DFT results

[r2SCAN+rVV10] hydroxylated (0001) surface of α-Al2O3 with a bridging OH density of 15.3 nm⁻², Hf atom (in C12H30HfN3; bonded to 3 N, and to 3 O of the surface) of the adsorbed product of the step O-H* + Hf(NEt2)4 → O-Hf(NEt2)3* + HNEt2, θ = 0.73 nm⁻² (remark: the product may have lower forms): smallest bonded Hf–N distance = 2.07 Å, Hf-N bond length (max) = 2.14 Å, minimum adsorbate–substrate bond length d(Hf–O) = 2.05 Å, Hf-O bond length to surface (max) = 2.41 Å, perpendicular height above the outermost heavy atom of the adsorbate-free substrate = 1.8 Å